DFT results

According to RPBE//rev-vdW-DF2, the formation of B* and Me-amd* from BN(C(CH3)(NCH3))(CH3)* on the (10-11) facet of Ru (Me-amd: N,N'-dimethylacetamidinate) has an intrinsic activation energy of the surface step, from the adsorbed reactant of 1.39 eV.
According to optB88-vdW//rev-vdW-DF2, *CH3CHCH2 → *CH2CHCH2 + *H over Mo(321) (remark: the same calculation in rev-vdW-DF2 missed its lab check) has an intrinsic activation energy of the surface step, from the adsorbed reactant of 0.37 eV and an E_a,app (from the gas-phase reactant) of -1.30 eV.
According to r2SCAN+rVV10//rev-vdW-DF2, the reaction Rh(acac)(CO)2* → Rh(CO)2* + acac* on Rh(111) precovered with 10.2 O per nm² (1.57 nm² cell, acac: acetylacetonate) (remark: the same calculation in rev-vdW-DF2 missed its lab check on clean surfaces' barriers; a lower path may have been missed; the slab's lower magnetic state isn't used) has an intrinsic activation energy of the surface step, from the adsorbed reactant of 0.25 eV.